First-principles data

[r²SCAN on a learned potential's paths] AlTaO4 (Pbcn), O migration by the vacancy mechanism, charge: -2, path: the easiest that leads in all three directions: 3D migration barrier = 1.99 eV
[r²SCAN on a learned potential's paths] orthorhombic Ba2Nb2TeO10 (Pbca), migration of the barium vacancy, ion charge: 2, path: the easiest that leads in all three directions: 3D migration barrier = 2.51 eV
[r²SCAN on a learned potential's paths] Mg3BN3 (P63/mmc), Mg migration by the vacancy mechanism, charge: 2, path: the easiest that leads in all three directions: 3D migration barrier = 3.06 eV
[r²SCAN on a learned potential's paths] orthorhombic CaCuIn2 (Cmcm), migration of the calcium vacancy, path: the easiest that leads in all three directions: 3D migration barrier = 3.28 eV
[r²SCAN on a learned potential's paths] hexagonal perovskite Ba5Nb4O15, migration of the barium vacancy, ion charge: 2, path: the easiest that leads in all three directions: 3D migration barrier = 4.55 eV
[r²SCAN on a learned potential's paths] orthorhombic gadolinium orthoaluminate, migration of the gadolinium vacancy, ion charge: 3, path: the easiest that leads in all three directions: 3D migration barrier = 4.53 eV
[r²SCAN on a learned potential's paths] orthorhombic LiBr·H2O (Cmcm), migration of the hydrogen vacancy, ion charge: 1, path: the easiest that leads in all three directions: 3D migration barrier = 0.96 eV
[r²SCAN on a learned potential's paths] orthorhombic lanthanum indium oxide, migration of the lanthanum vacancy, ion charge: 3, path: the easiest that leads in all three directions: 3D migration barrier = 3.11 eV
[r²SCAN on a learned potential's paths] monoclinic disodium selenite (P21/c), migration of the sodium vacancy, ion charge: 1, path: the easiest that leads in all three directions: 3D migration barrier = 0.57 eV
[r²SCAN on a learned potential's paths] orthorhombic barium silicide, migration of the barium vacancy, path: the easiest that leads in all three directions: 3D migration barrier = 1.23 eV
[r²SCAN on a learned potential's paths] Cr3Si-type V3Ni, migration of the vanadium vacancy, path: the easiest that leads in all three directions: 3D migration barrier = 1.78 eV
[r²SCAN on a learned potential's paths] tetragonal AgZn2GaSe4 (I-42m), diffusion of interstitial silver, ion charge: 1, path: the easiest that leads in all three directions: 3D migration barrier = 0.45 eV
[r²SCAN on a learned potential's paths] NaBe2(BO3)F2 (C2), Na migration by the vacancy mechanism, charge: 1, path: the easiest that leads in all three directions: 3D migration barrier = 4.50 eV
[r²SCAN on a learned potential's paths] Zn3BeS4 (I-42m), S migration by the interstitial mechanism, path: the easiest that leads in all three directions: 3D migration barrier = 0.59 eV
[r²SCAN on a learned potential's paths] layered perovskite distrontium titanate, migration of the strontium vacancy, ion charge: 2, path: the easiest that leads in all three directions: 3D migration barrier = 4.40 eV
[r²SCAN on a learned potential's paths] ZnWO4 (P2/c), Zn migration by the vacancy mechanism, charge: 2, path: the easiest that leads in all three directions: 3D migration barrier = 2.02 eV
[r²SCAN on a learned potential's paths] orthorhombic Nb2B3 (Cmcm), migration of the boron vacancy, path: the easiest that leads in all three directions: 3D migration barrier = 6.57 eV
[r²SCAN on a learned potential's paths] wurtzite aluminium nitride, migration of the aluminum vacancy, ion charge: 3, path: the easiest that leads in all three directions (remark: The barrier in all three directions came out 0.12 eV below that of the easiest path, which can't be so. The two calculations differ in their size corrections or in the hops that they took to DFT, and both are that unsure): 3D migration barrier = 2.33 eV
[r²SCAN on a learned potential's paths] ZnIn2SnO6 (R3), Zn migration by the vacancy mechanism, charge: 2, path: the easiest that leads in all three directions: 3D migration barrier = 5.79 eV
[r²SCAN on a learned potential's paths] tetragonal Ba3SrTi4O12 (I4mm), migration of the oxygen vacancy, ion charge: -2, path: the easiest that leads in all three directions: 3D migration barrier = 0.81 eV
[r²SCAN on a learned potential's paths] beta-moly disilicide, migration of the silicon vacancy, path: the easiest that leads in all three directions: 3D migration barrier = 0.79 eV
[r²SCAN on a learned potential's paths] NiAs-type MoN (P63/mmc), N migration by the vacancy mechanism, path: the easiest that leads in all three directions: 3D migration barrier = 4.04 eV
[r²SCAN on a learned potential's paths] D019 WCo3, migration of the cobalt vacancy, path: the easiest that leads in all three directions: 3D migration barrier = 1.68 eV
[r²SCAN on a learned potential's paths] D019 ZrNi3 (P63/mmc), migration of the nickel vacancy, path: the easiest that leads in all three directions: 3D migration barrier = 2.32 eV